| formula | symmetry | case | theory | remark | surface energy per unit area [J/m2] |
|---|---|---|---|---|---|
| MgVN2 (11-20) surface | #166 | 5.8 Å film | DFT-LDA | doubtful: it includes the strain energy of another functional's geometry | 2.43 |
| V2SnO6 (11-20) surface | #162 | 9.7 Å film | SevenNet-l3i5 (machine-learned potential) | - | 0.97 |
| Sc4N2Se3 (010) surface | #12 | 3.7 Å film | DFT (PBEsol) | - | 0.82 |
| Ge2SbTe4 (110) surface | #12 | 11.6 Å film | PET-OMat-S (machine-learned potential) | - | 0.12 |
| Ti3Ir2CuGaAl2 (010) surface | #38 | 18.6 Å film | r2SCAN+SOC | - | 2.52 |
| Pt2Cu (001) surface | #63 | 9.7 Å film | WC | doubtful: it includes the strain energy of another functional's geometry | 2.21 |
| In4GaPAs4 (010) surface | #8 | 4.2 Å film | r2SCAN+rVV10 | - | 0.60 |
| Y3CuGa2Al3 (10-10) surface | #189 | 12.0 Å film | r2SCAN+rVV10 | - | 1.53 |